In experiments on TlIO3 (R3m), the density is 6.8 g/cm³ (trigonal). With r²SCAN, we obtain for rhombohedral thallium(I) iodate [R3m] a calculated density of 6.79 g/cm3, an E_compound − E_competing phases of -8 meV atom⁻¹ and an atomisation energy per atom of 2.93 eV per atom.
With GGA-PBEsol, we obtain for orthorhombic OsSiS [Pmn2_1] a calculated density of 9.26 g/cm3.
Calculations on monoclinic Rb2GaCl7 [P2_1/m] with r²SCAN yield a calculated density of 2.58 g/cm3, an E_compound − E_competing phases of 18 meV atom⁻¹ and an atomisation energy per atom of 2.86 eV per atom.
Calculations on tetragonal ScVIr5P2 [P4/mmm] with GGA-PBEsol yield a calculated density of 14.52 g/cm3 and a D(EF) of 0.59 per eV per atom.
With r2SCAN+U, we obtain for monoclinic cesium iron pyrophosphate [P2_1/c] a calculated density of 3.83 g/cm3 and an E_compound − E_competing phases of -36 meV atom⁻¹.
Calculations on tetragonal V2Ni2Al [I4/mmm] with GGA-PBE yield a calculated density of 6.49 g/cm3, an E_compound − E_competing phases of 95 meV atom⁻¹, an atomisation energy per atom of 5.02 eV per atom and a D(EF) of 1.21 per eV per atom.
Calculations on hexagonal BaTaNbO6 [P-6] with GGA-PBEsol yield a calculated density of 6.09 g/cm3.
When CaSiF6 (tetragonal) is measured, the density is 2.662 g/cm³. Calculations on rhombohedral calcium hexafluorosilicate [R-3m] with r²SCAN yield a calculated density of 3.52 g/cm3, an E_compound − E_competing phases of 42 meV atom⁻¹ and an atomisation energy per atom of 5.23 eV per atom.
As measured, Zn2SiO4 (willemite, R-3) has a density of 3.9 g/cm³. Calculations on zinc silicate-II with r²SCAN yield a calculated density of 4.67 g/cm3, an E_compound − E_competing phases of 15 meV atom⁻¹ and an atomisation energy per atom of 4.96 eV per atom.
With GGA-PBEsol, we obtain for cubic Y2PdCd [Fm-3m] a calculated density of 7.22 g/cm3 and a D(EF) of 0.59 per eV per atom.
With GGA-PBEsol, we obtain for orthorhombic LiYZn4 [Cmmm] a calculated density of 6.07 g/cm3 and a D(EF) of 0.42 per eV per atom.
With r²SCAN, we obtain for rhombohedral Sc3Ti2N5 [R-3m] a calculated density of 4.76 g/cm3, an E_compound − E_competing phases of 2 meV atom⁻¹, an atomisation energy per atom of 6.63 eV per atom and a D(EF) of 0.27 per eV per atom.
With r²SCAN, we obtain for fergusonite lutetium niobate [C2/c] a calculated density of 7.74 g/cm3, an E_compound − E_competing phases of -105 meV atom⁻¹ and an atomisation energy per atom of 7.11 eV per atom.
Calculations on rhombohedral Bi2SiTe4 [R-3m] with r2SCAN+rVV10 yield a calculated density of 7.13 g/cm3, an E_compound − E_competing phases of 130 meV atom⁻¹ and an atomisation energy per atom of 2.95 eV per atom.
Calculations on hexagonal Zr6RuSb2 [P-6] with r²SCAN yield a calculated density of 7.45 g/cm3, an E_compound − E_competing phases of 112 meV atom⁻¹, an atomisation energy per atom of 5.61 eV per atom and a D(EF) of 0.79 per eV per atom.
Calculations on rhombohedral Sr2Cu2Hg [R-3m] with GGA-PBEsol yield a calculated density of 6.30 g/cm3 and a D(EF) of 0.60 per eV per atom.
With optB86b-vdW, we obtain for tetragonal CaAuI [P4/nmm] a calculated density of 7.25 g/cm3 and a D(EF) of 0.10 per eV per atom.
With r²SCAN, we obtain for trigonal Na3TlF6 [P-31c] a calculated density of 4.27 g/cm3, an E_compound − E_competing phases of 37 meV atom⁻¹ and an atomisation energy per atom of 3.64 eV per atom.
With r²SCAN, we obtain for rhombohedral Ti3MoRe [R3m] a calculated density of 8.94 g/cm3, an E_compound − E_competing phases of -27 meV atom⁻¹, an atomisation energy per atom of 5.71 eV per atom and a D(EF) of 0.99 per eV per atom.
With r²SCAN, we obtain for orthorhombic Rb3In3Te4I4 [P222] a calculated density of 4.50 g/cm3, an E_compound − E_competing phases of 77 meV atom⁻¹ and an atomisation energy per atom of 2.63 eV per atom.
In experiments on SrWO4 (scheelite, I41/a), the density is 6.35 g/cm³ (calculated from X-ray cell). With r²SCAN, we obtain for hexagonal strontium tungstate [P6_222] a calculated density of 4.55 g/cm3 and an atomisation energy per atom of 6.30 eV per atom.
Calculations on cubic Ba3PbCl8 [Pm-3m] with r2SCAN+rVV10 yield a calculated density of 4.01 g/cm3, an E_compound − E_competing phases of 26 meV atom⁻¹ and an atomisation energy per atom of 4.30 eV per atom.
As measured, GeSe (Pnma) has a density of 5.6 g/cm³ (orthorhombic, 298 K). Calculations on alpha-germanium selenide with r2SCAN+D4 yield a calculated density of 5.25 g/cm3 and an E_compound − E_competing phases of 18 meV atom⁻¹.
With r2SCAN+D4, we obtain for triclinic GaB2F7 [P1] a calculated density of 2.76 g/cm3.
With rev-vdW-DF2, we obtain for tetragonal CsBrF [P4/mmm] a calculated density of 4.36 g/cm3, an E_compound − E_competing phases of 183 meV atom⁻¹ and a D(EF) of 0.20 per eV per atom.
With GGA-PBEsol, we obtain for tetragonal LiMgPt2Sb2 [P-4m2] a calculated density of 9.25 g/cm3 and a D(EF) of 0.48 per eV per atom.
Calculations on rhombohedral Tl3SbS3 [R3m] with r²SCAN yield a calculated density of 6.79 g/cm3, an E_compound − E_competing phases of -8 meV atom⁻¹ and an atomisation energy per atom of 2.96 eV per atom.
With r²SCAN, we obtain for triclinic Hg2WTe2O8 [P-1] a calculated density of 6.63 g/cm3, an E_compound − E_competing phases of 41 meV atom⁻¹ and an atomisation energy per atom of 4.03 eV per atom.
Calculations on orthorhombic KLiSeO3 [Cmc2_1] with r²SCAN yield a calculated density of 3.25 g/cm3 and an atomisation energy per atom of 3.84 eV per atom.
With r2SCAN+rVV10, we obtain for orthorhombic cesium germanium iodide [Pmn2_1] a calculated density of 4.63 g/cm3, an E_compound − E_competing phases of -12 meV atom⁻¹ and an atomisation energy per atom of 2.77 eV per atom.
With r2SCAN+rVV10, we obtain for cubic NaBaAs [F-43m] a calculated density of 3.77 g/cm3, an E_compound − E_competing phases of 68 meV atom⁻¹ and an atomisation energy per atom of 3.15 eV per atom.
Calculations on monoclinic TcRu3Ge4 [P2_1] with r²SCAN yield a calculated density of 10.01 g/cm3, an E_compound − E_competing phases of 42 meV atom⁻¹, an atomisation energy per atom of 5.32 eV per atom and a D(EF) of 0.43 per eV per atom.